Computed values

HSE06 gives Zn3Ge3P3Sb2As [Cm, no. 8] an energy of mixing from ZnGePAs and ZnGePSb in the R3m structure of -0.482 meV/atom.